DFT results

formula  symmetry  theory  rigidity modulus [GPa]  E-modulus [GPa]
Cu7Zn4Sn  P-1  r2SCAN  34  93
RbAgZrTe3  P2_1/m  r2SCAN  9  24
La3Pd3Al  Cmcm  r2SCAN  13  37
BaNbS3  P6_3/mmc  r²SCAN+rVV10  16  45
K4OsO4  C2/m  r2SCAN  17  43
Li2CoTi4O4(PO4)4  P1  r²SCAN+U  64  160
La2Cu2Sn  P4/mbm  r2SCAN  24  63
ZrTiIr  Pnma  r2SCAN  50  136
FeCo4Al3  P4/mmm  r2SCAN  128  315
rhombohedral Th2Fe7  R-3m  r2SCAN  52  136
Y4C5  Pmc2_1  r2SCAN  61  154
Ag2SiSe2S  Cmc2_1  r²SCAN+rVV10  13  36
InZr7N8  Fm-3m  r2SCAN  138  349
Sc8Se3S4  C2/m  r2SCAN  47  119
ScMnSi2  Pbam  r2SCAN  95  220
Rb4Mn3F10  I4/mmm  r²SCAN+U  25  66
InAlN2  P3m1  r2SCAN  81  210
Mg4NiRh3  R-3m  r2SCAN  62  159
Sc5GeTe5  C2/m  r²SCAN+rVV10  40  99
NaCdBi  Pnma  PBEsol  10  28
K2Zn5As4  Cmcm  r2SCAN  28  71
CaMg2Ni9  R-3m  r2SCAN  69  176
Ba2Hg  I4/mmm  r²SCAN+rVV10  9  24
Nd2Ir2O7  Fd-3m  r2SCAN  78  207